Computed values

formula  system  theory  remark  result
amorphous SiO2 with 4.1 OH per nm²  etch step (*O)3SiF + CF2(g) → (*O)2SiF-CF2-*O (CF2 inserting into the Si-O back bond), at a site with one Si that starts bonded to F at 1.58, O at 1.60, O at 1.61 and O at 1.63 Å, whose 1.60 Å bond breaks, 1.45 nm² cell  r2SCAN+rVV10  not checked against measurements; one patch of a glass that a learned potential made; one site of one small amorphous model; the reference surface relaxed to a lower form; the surface is metastable, as it has a lower form  pre-reaction adsorption energy (negative = favorable) -0.23 eV; product energy relative to the separated reactants -0.47 eV; ΔEr for the best of the sites examined (separated reactants to product) -1.63 eV
SH/H-terminated Ge(100)-(2×1), one of each per dimer, with all SH groups on the same side of the dimer row  reaction S-H* + ZnEt2 → S-ZnEt* + C2H6 (first ligand exchange), surface cell area 1.28 nm²  RPBE//r2SCAN+rVV10  not checked against measurements  adsorption energy prior to reaction, negative for binding 0.46 eV; reaction energy with both reactants and products at infinite separation -1.22 eV; reaction energy at the most stable site found, from separated reactants to separated products -1.36 eV; energy of the adsorbed products relative to the separated reactants, before desorption -1.03 eV; desorption energy of the gaseous product -0.19 eV
Si(100)-(2×1):I with one I per dimer atom  etch step (*Si)2(*SiI)SiI + Cl2(g) → (*Si)2SiICl + *SiICl (Cl2 breaking the Si-Si dimer bond), 1.18 nm² supercell  RPBE//r2SCAN+rVV10  not checked against measurements; includes the strain of a crowded layer  pre-reaction adsorption energy (negative = favorable) 0.06 eV; product energy relative to the separated reactants 1.70 eV; ΔEr for the best of the sites examined (separated reactants to product) 1.01 eV
β-Si₃N₄(0001) with NH₂ and NH coverages of 6.0 and 6.0 nm⁻²  etch step (*N)2(*NH)SiBr + H2O(g) → (*N)2(*NH)Si(OH) + HBr(g) (H2O replacing Br), 1.50 nm² supercell  HSE06-D3(BJ)//r2SCAN+rVV10 with a CCSD(T) cluster correction  not checked against measurements  pre-reaction adsorption energy (negative = favorable) -0.47 eV; E_rxn (non-interacting products minus non-interacting reactants) 0.08 eV; reaction energy before product desorption (relative to isolated reactants) -0.32 eV
bare monoclinic HfO2(-111)  ligand transfer O* + TaF5 → O-TaF4* + F*, which hands F to a top Hf atom (originally bonded to 6 O), 1.31 nm² cell  r2SCAN+rVV10  not checked against measurements  pre-reaction adsorption energy, negative for a bound state -3.58 eV; reaction energy relative to the separated reactants -3.45 eV